Simulation summary

amorphous In-Ga mixed oxide with a molar In-to-Ga ratio of 2:1, In atom (bonded to 5 O; 2.64 Å from the defect) at interstitial H (charge -1; as a hydroxyl; nearest metals In at 2.5 Å, Ga at 2.5 Å, In at 2.6 Å, In at 2.6 Å and In at 2.9 Å) | HSE06 on r2SCAN geometries (remark: such values missed their lab check, which had only other elements; a learned potential made the glass; it may ionize in a larger cell; metals trap two of the electrons, and in HSE06 such forms are almost never as stable as charge +1; includes a lasting rearrangement of the glass) | indium-115 quadrupolar coupling C_Q -122 MHz
In-Ga-Zn oxide (amorphous, 10:1:1 metal atomic ratio), In atom (bonded to 5 O and 1 H; to 5 O without the defect; 2.17 Å from the defect) at an O vacancy holding one H (charge +1; as H on metal; the missing O was bonded to 4 In; nearest metals In at 2.2 Å, In at 2.2 Å, In at 2.3 Å, In at 2.3 Å and In at 3.4 Å) | r2SCAN (remark: such values missed their lab check, which had only other elements; a learned potential made the glass) | indium-115 quadrupolar coupling C_Q 233 MHz | asymmetry parameter of the nuclear quadrupole interaction 0.71